DFT results

With r2SCAN, we obtain for the (201) surface of AgAsO2 in C2 a surface energy γ of 0.42 J m-2.
Calculations on the (10-11) surface of Ag24TeS7F8 in R3 with r2SCAN (remark: perhaps lowered by a distortion) yield a surface energy γ of 0.33 J m-2.
Calculations on a (111) slab of barium aluminum germanide Ba₂AlGe₂ in C2/m, No. 12 with r2SCAN yield a surface energy γ of 0.17 J m-2.
Calculations on a (010) slab of strontium tin arsenide Sr₅Sn₂As₆ in Pbam, No. 55 with r2SCAN yield a surface energy γ of 0.63 J m-2.
With RPBE, we obtain for a (131) slab of intermetallic NiCuAl in Cmcm, No. 63 (spin polarization neglected) a surface energy γ of 1.40 J m-2.
With r2SCAN, we obtain for a (001) slab of osmium molybdenum nitride OsMo₁₇N₃₆ in Cm, No. 8 (remark: may be polar) a surface energy γ of 1.63 J m-2.
With r2SCAN, we obtain for a (101̄1) slab of intermetallic Sr₇Ag₃ in P6₃mc, No. 186 a surface energy γ of 0.48 J m-2.
With r2SCAN+rVV10, we obtain for a (013) slab of cesium silver niobium telluride Cs₂AgNbTe₄ in Fddd, No. 70 a surface energy γ of 0.24 J m-2.
With r2SCAN, we obtain for a (0001) slab of scandium tungsten molybdenum oxide Sc₁₈WMo₂O₃₆ in P3̄, No. 147 a surface energy γ of 0.84 J m-2.
With r2SCAN+rVV10, we obtain for a (001) slab of Ca₂Mg₂As₂O in I4/mmm, No. 139 a surface energy γ of 0.65 J m-2.
Calculations on the (102) surface of ZnIn2GeN4 in I-42m with r2SCAN+rVV10 yield a surface energy γ of 1.88 J m-2.
With r2SCAN+rVV10, we obtain for a (101) slab of intermetallic BaRhZn₃ in Imma, No. 74 (remark: perhaps lowered by a distortion) a surface energy γ of 0.96 J m-2.
With r2SCAN, we obtain for a (001) slab of iron nickel boride Fe₂NiB in Pnma, No. 62 a surface energy γ of 2.45 J m-2.
Calculations on a (102) slab of intermetallic Mg₂ZrSn in P4/nmm, No. 129 with r2SCAN yield a surface energy γ of 0.87 J m-2.
With r2SCAN, we obtain for the (110) surface of LiB6 in Pm-3m a surface energy γ of 1.41 J m-2.
Calculations on a (100) slab of magnesium carbodiimide in I4̄2d, No. 122 with r2SCAN+rVV10 yield a surface energy γ of 0.67 J m-2.
Calculations on the (100) surface of Sc8Te in I4/mmm with r2SCAN+rVV10 yield a surface energy γ of 1.18 J m-2.
With r2SCAN+rVV10, we obtain for a (116) slab of gallium bismuth arsenide Ga₂BiAs in I4̄2d, No. 122 a surface energy γ of 0.74 J m-2.
Calculations on a (202̄1) slab of Y₃GeN₂ in P6₃/mmc, No. 194 with LDA yield a surface energy γ of 1.44 J m-2.
With r2SCAN+rVV10, we obtain for a (103) slab of thallium silver gallium telluride TlAg₂GaTe₄ in I4̄, No. 82 a surface energy γ of 0.43 J m-2.
With r2SCAN, we obtain for a (211) slab of β-Y₅Mg₂₄ a surface energy γ of 0.91 J m-2.
With r2SCAN, we obtain for a (112̄0) slab of intermetallic Ti₂IrGa₃ in P6₃/mmc, No. 194 a surface energy γ of 1.48 J m-2.
With r2SCAN, we obtain for the (100) surface of NaTl in Fd-3m a surface energy γ of 0.39 J m-2.
Calculations on the (111) surface of SrSbF5 in Pbcm with r2SCAN+rVV10 yield a surface energy γ of 0.50 J m-2.